First-principles data

formula; symmetry; system; functional; remark; result
amorphous HfO2 film surface with an areal OH density of 6.7/nm²; -; "reaction HfCl4 → HfCl3* + Cl* at a full inhibitor layer of iodoethane (bound by EtI → C2H5* + I*; 1.7 per nm²), cell footprint 1.19 nm², gas pressure set to 10 Pa"; transition-state theory on ωB97M-V//r²SCAN+rVV10; "not checked against measurements; one patch of a glass that a learned potential made; the product can fall back, so it assumes a further step that takes 1 s; with estimated vibrations"; "log10 of the site-normalised net rate (s⁻¹) at 150 °C, parallel reactions not considered -6.4; log10 of the site-normalised net rate (s⁻¹) at 250 °C, parallel reactions not considered -5.0; log10 of the site-normalised net rate (s⁻¹) at 350 °C, parallel reactions not considered -4.1"
MoO(HCl)NCl* → MoONCl* + HCl* on the Mo/N-terminated β-Mo2N(001) surface; -; -; r²SCAN+rVV10//rev-vdW-DF2; "the same calculation in rev-vdW-DF2 missed its lab check; a bond is so stretched that an adsorbate may be little more than its pieces"; ETS − EIS, with the adsorbed reactant as initial state 0.41 eV
Ge(100)-p(2×2) + 4.7 H/nm², adsorbed on the bare buckled-dimer surface; -; removal of one surface atom as GeH(g), 1.28 nm² supercell; HSE06//r²SCAN+rVV10; "not checked against measurements; an upper bound"; removal energy at the easiest site found, with any ligands taken from the surface 5.60 eV
reaction of adsorbed cyclo[CCHCHCH(O)CHCH] with adsorbed O to adsorbed cyclo[CCCHCH(O)CHCH] and OH on Ru(10-15); -; -; harmonic transition-state theory on r²SCAN+rVV10//rev-vdW-DF2; the same calculation in rev-vdW-DF2 missed its lab check on barriers; "log10 of the forward reaction rate per site in s⁻¹ at unit coverages and 200 °C -2.8; log10 of the forward reaction rate per site in s⁻¹ at unit coverages and 300 °C 0.1; log10 of the forward reaction rate per site in s⁻¹ at unit coverages and 400 °C 2.1; log10 of the reverse rate constant in s⁻¹ at 300 °C, per site at unit coverages 2.0"
(0001) face of bare cobalt; -; ordered monolayer of the phosphonic acid C11H25O4P (R-PO(OH)2 → RPO3H* + ½ H2, R = 11-hydroxyundecyl), 3.81 molecules/nm², 1 per cell; BEEF-vdW on rev-vdW-DF2 geometries; "this kind of calculation missed its lab check; such changes were mostly too negative"; work-function modification Δϕ due to the coating -1.53 eV
the reaction SiClF2* → SiClF* + F* on Co/Si-terminated CoSi(100); -; -; optB88-vdW//rev-vdW-DF2; not checked against measurements; reaction energy at infinite separation of the adsorbed species 0.68 eV
gaseous Ru(CO)4(SMe2); -; name: tetracarbonyl(dimethyl sulfide)ruthenium; ωB97X-D3(BJ); -; "minimum Ru–C distance between central atom and ligand 1.896 Å; max. central atom-ligand distance d(Ru-C) 1.941 Å; Ru–S distance 2.402 Å; minimum C-Ru-C angle 91 degrees; widest C–Ru–C angle 122 degrees; smallest C–Ru–S bond angle 88 degrees"
gaseous HfCl(OEt); -; name: chloro(ethoxo)hafnium; ωB97M-V//ωB97X-D3(BJ); not checked against measurements; vertical detachment energy of the anion 0.80 eV
TiN(111), with a full layer of NH in the places of the next N; -; reaction N-H* + MoO2Cl2 → N-MoO2Cl* + HCl (first ligand exchange), 0.93 nm² supercell; rev-vdW-DF2//r²SCAN+rVV10; not checked against measurements; E(separated products, best site found) − E(separated reactants) -0.87 eV
gas-phase dissociative electron attachment e⁻ + HfCp2Cl → HfCpCl + Cp⁻; -; -; ωB97M-V//ωB97X-D3(BJ); "not checked against measurements; a ground state's spin is unsure; spin-contaminated"; thermochemical reaction threshold ΔE(0 K) 2.74 eV
interstitial hydrogen in amorphous InGaZnO4 quenched at 3 K/ps; -; mean for oxygen sites bound to 4 In; r²SCAN; "a learned potential made the glass; not checked against measurements"; energy referenced to the average over O sites, charge +1 0.31 eV
α-cristobalite SiO2(101) with 4.9 single silanols per nm²; -; "band of the Zr-Cl stretch of Cl bonded to Zr (mixed with the skeletal bend at Hf bonded to five O; one mode per cell) at the reacting site after the step Hf-O-H* + ZrCl4 → Hf-O-ZrCl3* + HCl (earlier: HfCl4 binds at O-H and loses Cl as HCl, then H2O replaces the grafted group's Cl with OH, releasing HCl (three times)), 1.6 nm² cell"; PBEsol; "not checked against measurements; the product may have lower forms; less sure, as it couples to atoms that were held; rough, from few k-points"; IR intensity per cell summed over both in-plane directions 69 km/mol
gaseous Mg(O2CH)2⁻; -; doublet, anion of: bis(formato)magnesium; ωB97X-D3(BJ); the ion is at best metastable; "net Hirshfeld charge on the Mg atom 0.07 e; Hirshfeld charge on each formato ligand -0.54 e; Hirshfeld ρs(Mg) 0.85; Hirshfeld spin population on each formato ligand 0.08"
Si at the [1-10]-tilt Σ11 (113) symmetric grain boundary in fcc Rh; -; dopant on Rh site, 2.78 dopant atoms/nm²; r²SCAN + Landauer transport; "this method missed its lab check on pure metals' clean boundaries; may not be converged"; "ΔγGB (specific resistance change from the clean GB) 0.139 fΩ m²; area-normalized resistance 0.333 fΩ m²; average probability of electron reflection 44.0 %; specific Landauer conductance (per unit area) 1.322 ×10¹⁵ S/m²"
one H2 molecule on free-standing monolayer 1H-WSe2 with two Se vacancies, one in each face and as close as they can be; -; dissociated and chemisorbed; r²SCAN+rVV10; one such state, which may not be the lowest; "distance dCM along the surface normal from the sheet's mid-plane to the centre of mass 0.00 Å; lateral offset d∥ of the centre of mass relative to the defect centre 0.03 Å; Bader charge of the molecule's atoms together -0.82 e; nearest H–W distance (H in the molecule, W in the sheet) 1.98 Å; H-H distance between the molecule's formerly bonded atoms 1.993 Å; displacement of the most displaced sheet atom 0.21 Å"
gas-phase reaction TeI2 + H2O → TeI(OH) + HI; -; -; ωB97M-V//PBE0-D3(BJ); not checked against measurements; "ΔH_298K for the reaction 91.9 kJ mol⁻¹; ΔG_rxn at 298 K and 1 bar 90 kJ mol⁻¹; ΔG_rxn at 500 K and 1 bar 88 kJ mol⁻¹; ΔG_rxn at 700 K and 1 bar 85 kJ mol⁻¹"
H2O + Cl → HCl + OH reaction with all species adsorbed on W(110); -; -; harmonic transition-state theory on RPBE//rev-vdW-DF2; -; "log10 of the forward reaction rate per site in s⁻¹ at unit coverages and 200 °C 0.3; log10 of the forward reaction rate per site in s⁻¹ at unit coverages and 300 °C 2.7; log10 of the forward reaction rate per site in s⁻¹ at unit coverages and 400 °C 4.3; log10 of the reverse rate constant in s⁻¹ at 300 °C, per site at unit coverages 11.0"
B4 zinc(II) oxide; -; nearest-neighbor Li_Zn–H_i pair, most stable geometry for each charge state; r²SCAN; not checked against measurements; "relaxation volume in charge state 0 1.9 Å³; slope of the defect formation energy versus biaxial strain in the (001) plane (tensile positive) for charge state 0 -10 meV/%; dE_f/dε (uniaxial stress ∥ [100], tensile ε > 0, q = 0) -3 meV/%"
a-SiCN:H with 21 at.% H (modeled as Si46N32C26H28); -; reaction Si-N + H2O → Si-OH + H-N of one molecule with one Si-N bond, single site selected for low ETS, d(Si–N) = 1.84 Å, attacked Si bonded to 1 N + 3 C, leaving N to 3 Si, ∠Si–N–Si = 84° and 132° from this bond; transition-state theory on r²SCAN+rVV10; "not checked against measurements; the glass is a bond-switching model; this glass's gap and easiest reactions may be those of defects; may be several orders of magnitude too high; no tunnelling or back reaction"; "common logarithm of the rate constant in s⁻¹ at T = 25 °C, given a molecule neighboring the bond 5.0; log10 of the rate in s⁻¹, normalized per bond, at the equilibrium gas loading for 1 bar and 25 °C 4.6"
diamond cubic silicon; Fd-3m, no. 227; nearest-neighbor Ge_Si–F_i pair, charge -1, atom: Si with 1 F at 1.88 Å, 3 Si at 2.37 Å and 1 Ge at 2.48 Å, 1.9 Å from the defect; PBEsol ΔSCF on r²SCAN geometries; "such values missed their lab check; one k-point can split like atoms by about 0.3 eV; the frozen core may make Si's shifts 10 to 20% too large"; EB(Si 2p) − EB(Si 2p, perfect crystal) -0.04 eV
clean strained Si(001)-(2×1), ε∥ = −1.5%; -; reaction C (adatom) + Si (top layer) → C (top layer) + Si (adatom) (an adatom's exchange into the top layer), 2.29 nm² supercell; transition-state theory on HSE06-D3(BJ)//r²SCAN+rVV10; not checked against measurements; "lg(k/s⁻¹) at 400 °C 5.5; lg(k/s⁻¹) at 600 °C 7.3; lg(k/s⁻¹) at 800 °C 8.4; lg(k/s⁻¹) at 1000 °C 9.1"
clean Si0.5Ge0.5(001)-2×1, strained to the lattice of Si (−2.0%); -; reaction SiH3CH3(g) → SiH2CH3* + H* (dissociative adsorption) at the two atoms of one dimer (bare Ge and bare Ge), 2.36 nm² cell; rev-vdW-DF2//r²SCAN+rVV10; "r2SCAN+rVV10 missed its lab check on barriers; one random arrangement of the alloy"; "activation energy with respect to the adsorbed reactant 0.68 eV; ΔE‡ measured from the infinitely separated reactants 0.25 eV; reverse barrier 1.50 eV; ΔE‡_overall, largest rise from any state to a subsequent one 0.68 eV"
the gas-phase reaction BiMe2(NEtMe) → BiMe2 + NEtMe; -; -; a collision-limit estimate on ωB97M-V//PBE0-D3(BJ); not checked against measurements; "upper limit of log10 k∞ (k∞ in s⁻¹) at 200 °C 0.8; upper limit of log10 k∞ (k∞ in s⁻¹) at 300 °C 4.0; upper limit of log10 k∞ (k∞ in s⁻¹) at 400 °C 6.3"
short-circuited Mo(110)/Hf0.5Zr0.5O2(001)/Mo(110) capacitor with a polar Pca2_1 film; -; thickness 8 cation layers, ordered alloy, bcc-Mo strained to the film's in-plane lattice, single domain, abrupt interfaces, cubic fluorite as the polarization reference, top interface enriched by 1/2 F per outermost cation, polarization pointing down; r²SCAN+rVV10; the same calculation in HSE06 missed its lab check; "electron Schottky barrier height with polarization pointing away from the interface 1.40 eV; electron Schottky barrier height with polarization pointing toward the interface 1.51 eV; hole injection barrier at the electrode from which the polarization points away 3.20 eV; EF − EV at the interface that the polarisation points towards 3.09 eV"